Simulation summary

With r²SCAN+rVV10, we obtain for Eu2Pt2O7 pyrochlore a ΔEf of -1.97 eV/atom. Calculations on LuOF (space group R-3m) with DFT-HSE06 yield a ΔEf of -3.95 eV/atom. With r²SCAN+U, we obtain for Sr2CoTcO6 (space group C2/m) a ΔEf of -2.33 eV/atom. Calculations on Li11Sb2N7 (space group P1) with r²SCAN+rVV10 yield a ΔEf of -0.48 eV/atom.